Hartree-Fock gives Zn3V2O8 [P-1] (pressurized to 10 GPa) a cell volume per atom of 12 Å^3/atom. PET-OMat-S (machine-learned potential) gives Cu3AgGe2Se2Te4 [P1] a cell volume per atom of 27 Å^3/atom. PET-OMat-S (machine-learned potential) gives YAg2Si2 [I4/mmm] a cell volume per atom of 19 Å^3/atom. HSE06 predicts that Sr2BiSb2 [Immm] has a cell volume per atom of 34 Å^3/atom. r²SCAN gives TaWCN [Pmm2] a cell volume per atom of 11 Å^3/atom. MACE-MPA-0 (machine-learned potential) predicts that Ca4Mg4Sn3Ge [I4mm] has a cell volume per atom of 26 Å^3/atom. HSE06 predicts that Ba3Zr2PbO9 [P-3m1] has a cell volume per atom of 15 Å^3/atom. EAM (force field) gives Cu5Ag [P-6m2] a cell volume per atom of 13 Å^3/atom. LDA predicts that Zr2MoRu [Fm-3m] has a cell volume per atom of 17 Å^3/atom. PBEsol predicts that AgAuBi2O4 [C2/m] has a cell volume per atom of 18 Å^3/atom. r²SCAN predicts that FePtNi [I4mm] has a cell volume per atom of 13 Å^3/atom. r2SCAN+rVV10 gives BaAuNiAs2 [I-4m2] a cell volume per atom of 22 Å^3/atom.